- orthorhombic IrTi (Amm2, #38): r2SCAN N(EF) 0.83 per eV per atom
- rhombohedral Rh3AgCa2O8 (R3m, #160): r2SCAN mean Bader charge on silver atoms 0.68 e, mean Bader charge on calcium atoms 1.58 e, mean Bader charge on rhodium atoms 1.49 e, mean Bader charge on oxygen atoms -1.04 e
- trigonal WVP2 (P-3m1, #164): r2SCAN (ρλ)_max (worst transport axis) 16.8 ×10⁻¹⁶ Ω m²
- Ca2ZnGa2 (C2/m): r2SCAN rigidity modulus 29.6 GPa, Young modulus 73.8 GPa, Poisson's ratio ν 0.25, crystal density 4.14 g cm⁻³, K 48.6 GPa, universal anisotropic index 0.22
- cubic In7Br9 (Pa-3, #205): r2SCAN r2SCAN gap without SOC 1.62 eV
- monoclinic Ti2CuSe4 (C2/m, #12): HSE06 size of the largest magnetic moment inside any titanium atomic sphere 0.45 μ_B
- trigonal PbGd2At2 (P-3m1, #164): r2SCAN+rVV10 me* (DOS) 1.2 mₑ, conduction band effective density of states Nc at 300 K 3.4e+19 per cm³, splitting between the lowest CB and the next like-spin CB 0.84 eV, mh 0.86 mₑ, valence-band density-of-states effective mass 1.8 mₑ, NV (300 K) 5.9e+19 per cm³
- Ca3Pd2 (R-3): r2SCAN unscreened free-carrier plasma energy ħω_p 2.69 eV, smallest principal Drude plasma energy ħω_p 2.48 eV, energy of the lowest plasmon mode 9.64 eV, −ε1/ε2 at 633 nm 0.79, opaque-surface solar absorptance α_sol 40 %, daylight transmittance of a 10 nm film 46 %
- tetragonal Au4Cu5Ta (P4/mmm, #123): r2SCAN volume-normalised absorption cross-section of a small spherical particle in water over 400–700 nm 19 μm²/μm³, volume-normalised absorption cross-section of a small spherical particle in water over 700–1350 nm 4.3 μm²/μm³
- monoclinic SiH2 (P21/m, #11): r2SCAN+rVV10 mean Bader charge on silicon atoms 1.34 e, mean Bader charge on hydrogen atoms -0.67 e
- tetragonal Cr12Al2Zn3Se24 (I-4m2, #119): r2SCAN 3d orbital population per Zn atom (occupied states) 10, normalized first moment of the occupied Zn 3d projected density of states about the VBM -7.13 eV, 3p orbital population per Al atom (occupied states) 1.6, 3d orbital population per Cr atom (occupied states) 4.7, normalized first moment of the occupied Cr 3d projected density of states about the VBM -2.16 eV, 4p orbital population per Se atom (occupied states) 4.7
- tetragonal GaRh3La2Ge4 (P-4m2, #115): r2SCAN L* (CIELAB colour) 74, CIE a* 3, yellowness (b*) 3, metric chroma C*ab 4